1. extra H atom at an interstitial site near the amorphous Al2O3/amorphous Si3N4 interface, 4.0 Å deep in the amorphous Si3N4 measured from interface #2, number of N bonds 1 for charge +1 e and 1 for charge -1 e: HSE06 (remark: one site in one model; shallow levels aren't counted; the H stays a proton, with its electrons on the stack's own atoms) stable charge with the Fermi level at the VBM of amorphous Si3N4 1 e, stable charge with the Fermi level at the CBM of amorphous Si3N4 -1 e
2. nitrogen interstitial close to the SiO2/Si3N4 interface, 3.1 Å into amorphous Si3N4 from interface 1, bonded to 1 N + 2 Si at charge +1 and to 3 Si at charge -3: TASK (remark: one site in one model; shallow levels aren't counted) stable charge with the Fermi level at the VBM of amorphous Si3N4 1 e, stable charge with the Fermi level at the CBM of amorphous Si3N4 -3 e